DFT results

With MS1, we obtain for ordered TiTa0.5Nb0.5Co6 (space group P4/mmm) (remark: doubtful: it includes the strain energy of another functional's geometry) a formation energy of -0.26 eV per atom.
Calculations on ZnHg2STe2 (space group P3m1) with SG4 yield an elastic constant C44 of 13.89 GPa, a Poisson's ratio (Hill average) of 0.366, a longitudinal speed of sound in a polycrystal of 2.988 km/s, a transverse speed of sound in a polycrystal of 1.372 km/s and an elastic Debye temperature of 149.5 K.
Calculations on ordered AgAlSe0.5S1.5 (space group C2) with r²SCAN yield a bulk modulus of 67 GPa.
With PET-OMAD-S (machine-learned potential), we obtain for Lu4Sb2BiAs (space group R-3m) (ordering with R-3m symmetry, 20% of pairs unlike) (remark: doubtful: it relaxed to a cell whose proportions differ from the given one's by over 8%) an energy relative to the R-3m order with 40% unlike pairs of -0.234 meV/atom.
With GGA-PBEsol, we obtain for Ba2InBi5 (space group I4mm) (-2.4% uniaxial strain along [110]) a lattice constant a of 7.033 Å, a lattice constant c of 10.41 Å, a density of 9.252 g/cm³, a mean distance to the nearest neighbour of 3.378 Å, a shortest distance from Ba to its first shell of neighbours of 3.517 Å and a longest distance from Ba to its first shell of neighbours of 3.643 Å.
Calculations on CoNi5Si3 (space group Amm2) with r²SCAN yield a calculated band gap of 0.00 eV.
With GGA-PBEsol, we obtain for CsNa2TaSe4 (space group I-42m) a formation energy of -0.99 eV per atom.
With N12, we obtain for Mg4GeTeSe4 (space group I4/m) a volume of 21.4 Å³ per atom.
Calculations on MoPd4Ag (space group Pmmm) with SCAN yield a density of states within about 0.2 eV of the Fermi level of 0.556 states/eV per atom.
Calculations on C32H22O2 (space group P2_1/c) with DD-r2SCANH yield a calculated smallest direct gap of 3.067 eV.
With HSE, we obtain for LaCoC2 (space group P4_1) (at the lattice parameters of LaRuC2) a calculated band gap of 0.40 eV.
Calculations on RhPbS (space group P2_1/c) with r²SCAN yield a mean distance from the Pb site to its 4 nearest neighbours of 2.761 Å.
With r²SCAN, we obtain for BeMg3S2Te2 (space group R3m) a lowest optical phonon at the zone centre (negative if imaginary) of 34.10 cm⁻¹, a mean electronic relative permittivity of 4.849 and a long-wavelength refractive index (mean over directions) of 2.202.
With HSEsol, we obtain for La2YScO6 (space group P2_1/c) a calculated smallest direct gap of 6.123 eV.
With HSE, we obtain for Hf3B4 (space group Immm) (under 5 GPa) a calculated band gap of 0.00 eV.
With GGA-PBEsol, we obtain for ReO3 (space group P6/mmm) (remark: without LO-TO splitting) a highest zone-center phonon of 863 cm⁻¹.
Calculations on TlSbF6 (space group R-3) with r²SCAN yield a bulk modulus of 22 GPa.
With MACE-MPA-0 (machine-learned potential), we obtain for cubic Sc3In a formation energy of -0.29 eV per atom.
Calculations on PbB2O3F2 (space group P31m) with DFT-LDA yield a calculated smallest direct gap of 5.322 eV.
Calculations on Ag2ZnAlTe4 (space group Ama2) with r2SCAN+SOC (remark: doubtful: it includes the strain energy of another functional's geometry) yield an energy relative to the I-4 order of 13.99 meV/atom.
With r²SCAN, we obtain for AgCu3Al6 (space group P3m1) a volume of 15.3 Å³ per atom.
With TM, we obtain for HfCo8 (space group I4/mmm) (ferromagnetic order) a density of states within about 0.4 eV of the Fermi level of 0.994 states/eV per atom, a spin polarisation near the Fermi level of -65.95 % and a largest spin moment on one atom of 1.510 μB.
Calculations on CsSrCO3F (space group P-6m2) with TASK (remark: doubtful) yield a hole mass (harmonic mean over directions) of 2.479 m_e.
Calculations on K2UBr6 (space group Fm-3m) with r²SCAN yield a largest spin moment on one atom of 1.942 μB.
With MACE-MPA-0 (machine-learned potential), we obtain for Mn4Fe2PtNi3 (space group P4mm) a formation energy of 0.01 eV per atom.
With r²SCAN, we obtain for BaNiCl6 (space group R-3m) (under 2 GPa) (remark: doubtful: the gap is so narrow that the bands may be crossed or inverted) a calculated smallest direct gap of 0.087 eV.
Calculations on C2H6N10S2 (space group P-1) (+0.5% (001) biaxial strain) with HSE06+D3 yield a lattice constant a of 5.464 Å, a lattice constant b of 5.853 Å, a lattice constant c of 7.116 Å, a density of 1.808 g/cm³, a mean distance to the nearest neighbour of 1.249 Å and a shortest distance from C to its first shell of neighbours of 1.327 Å.
With GGA-PBEsol, we obtain for Ga5NPAs3 (space group P1) (ordering with P1 symmetry, 40% of pairs unlike) (remark: doubtful: it relaxed to a cell whose proportions differ from the given one's by over 8%) a formation energy of -0.27 eV per atom.
Calculations on CaPdInGe (space group R3m) with PET-MAD-S 1.6 (machine-learned potential) yield a volume of 22.9 Å³ per atom.
With GGA-PBEsol, we obtain for CaMgCu2As2 (space group P-3m1) a formation energy of -0.59 eV per atom.
With r²SCAN, we obtain for Nb3Co2NiSi3 (space group P3m1) ([0001] axis strained uniaxially by +2%) a reflectance at 589 nm of 49.72 %, a refractive index at 589 nm of 4.863, an extinction coefficient at 589 nm of 2.078, a refractive index at 193 nm of 1.527 and an extinction coefficient at 193 nm of 2.582.
With MACE-MPA-0 (machine-learned potential), we obtain for Sr2Pt3AuGa4 (space group P-4m2) (+2% (001) biaxial strain) a volume of 21.1 Å³ per atom.